Calculated properties

MgZnAl (space group P-62m, No. 189) by HSE06 -> formation energy -0.04 eV/atom